Calculated properties

According to RPBE//rev-vdW-DF2, SiCl3N(CH3)2* → N(CH3)2* + SiCl3* on the Si-terminated HfSi(210) surface (b < c < a) (remark: only an estimate, as no saddle converged; further bonds break past the saddle; the reactant is unbound in this method, so this means little) has an Ea from the adsorbed reactant of 0.32 eV.

According to r²SCAN on HSE06 geometries, nitrogen substituting for oxygen paired with hafnium substituting for aluminum in α-Al2O3 [#167] (charge -1, spin 1/2, about C1 symmetry, nucleus: Al with 6 O at 1.81 to 1.99 Å, 3.58 Å from the atom with the most spin) (remark: the isotropic part lacks core polarization) has an a_iso(²⁷Al) of 21.7 MHz and a ²⁷Al anisotropic hyperfine constant b (A∥ = a + 2b) of 0.77 MHz.

At the r²SCAN level, cleavage on the (100) plane of BeSe [F-43m] (cut between atomic planes 1.29 Å apart, with Se outermost on one side and Be on the other) shows a maximum local magnetic moment at a rigid opening of 1.9 Å of 0.15 μB, a maximum local magnetic moment at a rigid opening of 2.6 Å of 0.22 μB and a maximum local magnetic moment at a rigid opening of 3.6 Å of 0.24 μB.

At the r²SCAN level, a Zn atom (bonded to 3 O at 1.82 to 1.97 Å) in amorphous mixed oxide of indium, gallium and zinc in the atomic proportions 1:3:2 (pristine, quenched model 8) (remark: such values missed their lab check; a learned potential made the glass) shows a C_Q(⁶⁷Zn) of 46.1 MHz and an EFG asymmetry parameter η of 0.80.

According to CCSD(T)//ωB97X-D3(BJ), the gas-phase dissociative electron attachment e⁻ + MoCl2(PMe3) → MoCl(PMe3) + Cl⁻ (remark: not checked against measurements) has an Eth (thermochemical, 0 K) of 0.48 eV.

At the DD-RSH-CAM level, the palladium interstitial in stibnite Sb2S3 (remark: a lower state may be missing; a charge may not be stable; a further charge may be stable; this method missed its lab check) shows an upper limit of the stable charge-state range of 4 e.

At the transition-state theory on r²SCAN+rVV10 level, the reaction Hf-N + HCl → Hf-Cl + H-N of one molecule with one Hf-N bond in amorphous phase of Hf2Si2O5N2 (cleavage of one 2.12 Å bond selected for a low-lying TS, attacked Hf coordinated to 3 O and 2 N, departing N to 1 Si and 2 Hf at 99° and 135° relative to the cleaved bond) (remark: not checked against measurements; a learned potential made the glass; the search is unsure in glasses with a metal; the attacked bond doesn't fully break; no tunnelling or back reaction) shows a log₁₀ of the elementary-step rate constant in s⁻¹ once the molecule has reached the bond, at 400 °C of 9.8, a log₁₀ of the pseudo-first-order rate constant per bond in s⁻¹, in equilibrium with gas at 1 bar and 400 °C of 0.1, a log₁₀ of the elementary-step rate constant in s⁻¹ once the molecule has reached the bond, at 900 °C of 11.0 and a log₁₀ of the pseudo-first-order rate constant per bond in s⁻¹, in equilibrium with gas at 1 bar and 900 °C of 2.4.

At the RPBE//r²SCAN+rVV10 level, the removal of one surface atom as GaCl3(g) on initially clean amorphous InGaZnO4 with 6.0 O atoms per nm² each replaced by 2 Cl (1.16 nm^2 surface supercell) (remark: not checked against measurements; a rebuilt layer, which a real surface needn't reach; an upper bound; one patch of a glass that a learned potential made) shows a lowest removal energy found among the sites, with any ligands supplied by the surface of -0.24 eV.

At the rev-vdW-DF2 level, CHCHCHCHCHCCHCH adsorbed on Al/Cu-terminated η2-CuAl(001) (axes b < c < a) shows a shortest C–Al bond length between adsorbate and surface of 1.99 angstrom, a shortest C–Cu bond length between adsorbate and surface of 2.06 angstrom and a longest carbon-carbon bond length in the adsorbate of 1.47 angstrom.

According to HSE06 on r²SCAN geometries, the recoil ejection of O from the surface of aminated monoclinic HfO2(001) with 3.8 bridging NH2 and 3.8 bridging OH per nm² (PKA: O with 3 O–Hf bonds to the surface, depth from topmost atom: 2.63 Å, direction: outward normal, cell: 1.06 nm², temperature: 0 K) (remark: not checked against measurements) has a ΔE for removal of neutral O to infinity (all atoms frozen) of 9.49 eV.

At the rev-vdW-DF2//r²SCAN+rVV10 level, the removal of one surface atom as CO2(g) on diamond(111), with one H on each top C atom, after adsorbing 2.3 O per nm² (0.88 nm^2 surface supercell) (remark: not checked against measurements; an upper bound) shows a lowest removal energy found among the sites, with any ligands supplied by the surface of 3.50 eV.

At the binary-encounter-Bethe (BEB) theory on G0W0 levels//ωB97X-D3(BJ) level, gaseous SiF2Cl (name: chlorodifluorosilyl radical) (remark: this method missed its lab check) shows a peak electron-impact total ionization cross section (TICS) of 7.86 Å².

According to r²SCAN, the (10-10) surface of GaP [P63mc] (wurtzite structure, 20.0 Å slab, relaxed in the 1×1 cell, cut between atomic planes 2.22 Å apart, with Ga and P outermost on both sides, for the P atom 1.30 Å below the outermost atom) has an out-of-plane displacement Δz from the bulk site (positive outward) of 0.02 angstrom, an in-plane displacement from the bulk position of 0.03 angstrom, a partial charge from Bader analysis of -0.91 e and a closest P-Ga contact of 2.329 angstrom.

At the HSE06 level, Si-site B complexed with H in the vicinity of the Si(001)–HfO2 interface (8.6 Å inside the Si from interface 1, where its top (001) surface meets HfO2) (remark: one site in one model; not checked against measurements) shows a passivation reaction energy referenced to molecular H2 (EF at Si mid-gap, negative = exothermic) of 0.49 eV.

According to r²SCAN+rVV10, I/Ru(0001) with 1.3 I atoms nm⁻² adsorbed on the originally clean surface (0.76 nm^2 surface supercell) has an average Bader charge, before surface modification, on surface Ru atoms that receive 1 added I of -0.06 e, a mean atoms-in-molecules (AIM) Bader charge after the modification for surface Ru having 1 added I in its coordination shell of -0.01 e, an initial mean bond distance to back-bonded Ru neighbours, intact bonds, for surface Ru that takes up 1 added I of 2.656 angstrom and a mean interatomic distance along intact Ru–Ru back bonds in the modified surface, for surface Ru binding 1 added I of 2.676 angstrom.

According to rev-vdW-DF2, adsorbed SiH2I on the silicon-terminated (111) surface of C54-phase TiSi2 already bearing 15.4 fluorine adatoms per square nanometer (cell cross-section 1.36 nm^2) (remark: the surface itself rearranges; the layer rearranges into a lower form than its reference; an adsorbed state may be short-lived; the layer has a lower arrangement that the search missed; may include a further rebuilding of the surface) has a shortest Si(adsorbate)–Si(surface) bond length of 2.44 angstrom, a d_max(Si-H) within the adsorbate of 1.49 angstrom and an internal Si-I bond length of the adsorbate of 2.44 angstrom.

At the PBEsol on r²SCAN geometries level, iridium diffusion via vacancies in hexagonal NbSi2 [#180] (occupying the Si lattice site, associated with a missing Si atom) (remark: the same calculation in r2SCAN missed its lab check) shows an activation energy for diffusion with a frozen-in vacancy concentration of 0.44 eV.

According to rev-vdW-DF2, conversion of the ring species cyclo[C(CH2CH3)(SiH2)CHCHCHCH]* to cyclo[C(CH2CH3)(SiH)CHCHCHCH]* with release of H* onto Co/Si-terminated CoSi2(110) (remark: this method missed its lab check; no saddle was found on the path) has a top of the proposed energy profile, referenced to the adsorbed reactant of 0.12 eV.

At the r²SCAN ΔSCF on r²SCAN+rVV10 geometries level, an N atom (bonded to 2 C and Hf, and to In of the surface; one of 2 alike) of intact adsorbed Hf(NEtMe)4 on (111)-oriented bixbyite In2O3 with a bare surface (adsorbed at an areal density of 0.56/nm²) (remark: its lab check passed, but had no case like this) shows a N 1s binding energy (referenced to the vacuum level of the adsorbate-free surface, calibrated to one measured line) of 403.48 eV.

According to r²SCAN+rVV10, an m-ZrO2 (-111) slab in vacuum (P21/c, 6 cation layers) (unpassivated, 1 Sn on Zr sites per 44 Å² surface cell, dopants in the central layers) (remark: not checked against measurements) has a solution energy (taking up rutile SnO2 and giving off monoclinic ZrO2) of 0.534 eV per Sn and an absolute change on doping in the vacuum-level difference between the two faces of 0.01 eV.

At the G0W0@ωB97X-D3(BJ)//ωB97X-D3(BJ) level, gaseous Ga(OH)(Me-amd)2 (name: bis(N,N'-dimethylacetamidinato)(hydroxo)gallium) (remark: not checked against measurements) shows a binding energy of occupied level 26 counted down from the HOMO, degenerate levels counted once of 24.6 eV, a binding energy of occupied level 27 counted down from the HOMO, degenerate levels counted once of 24.6 eV, a binding energy of occupied level 28 counted down from the HOMO, degenerate levels counted once of 26.4 eV, a binding energy of occupied level 29 counted down from the HOMO, degenerate levels counted once of 28.7 eV and a binding energy of occupied level 30 counted down from the HOMO, degenerate levels counted once of 29.0 eV.

According to r²SCAN+rVV10, a single Au adatom at an A step (with a square microfacet) of Ir(111) (remark: this method missed its lab check on barriers) has an activation energy for adatom hopping on the upper terrace of 0.180 eV, a migration barrier along the step bottom, by hopping of 0.514 eV, an activation energy for hopping down over the step edge, starting at the upper edge of 0.088 eV and an Ehrlich–Schwoebel barrier for hopping (step-descent saddle energy minus terrace saddle energy) of -0.166 eV.

According to r²SCAN, F-43m SiGe with [Zn_Ge] = 1.5×10²¹ cm⁻³ (6.25% of Ge sites) (non-SOC calculation, ordered alloy host at its undoped r2SCAN lattice constants, periodic neutral impurity array) (remark: not checked against measurements) has a conduction valley offset ΔEL from the band edge (undoped host) of 0.421 eV and a doping-induced change in the conduction valley offset EL − Ec of 0.039 eV.

At the RPBE on r²SCAN geometries level, platinum substituting for carbon in hexagonal MoC [#187] (remark: not checked against measurements) shows a defect formation energy of dissolved Pt, carbon chemical potential from diamond, Pt from its bulk of 6.74 eV.